When the (0 0 1) surface of chalcopyrite-type LiN₂P is calculated with r²SCAN (remark: may be polar), the surface energy is 2.61 J m⁻².

We ran PBE on the (0 1 0) surface of monoclinic As₆Hg₅In₅Se₄ (C2) and found that its surface energy is 0.12 J m⁻².

We ran r²SCAN on the (2 1 1) surface of melilite-type Ca₂O₇Si₂Zn and found that its surface energy is 1.18 J m⁻².

We ran r²SCAN on the (1 1 1) surface of NaCl-type rhodium monohydride and found that its surface energy is 1.26 J m⁻².

When the (211) surface of cubic BaSnO3 (Pm-3m) is calculated with r2SCAN+rVV10, the surface energy is 1.64 J m⁻².

We ran r²SCAN on the (1 1 0) surface of tetragonal BaPtSi₃ (I4mm) and found that its surface energy is 0.81 J m⁻².

When the (1 0 0) surface of cubic BaP (Fm3̄m) is calculated with r2SCAN+rVV10, the surface energy is 0.42 J m⁻².

We ran r²SCAN on the (1 1 0) surface of tetragonal Nb₄PtSb₂Si (I4/mcm) (same orientation, cut at a different position) (remark: perhaps lowered by a distortion) and found that its surface energy is 1.20 J m⁻².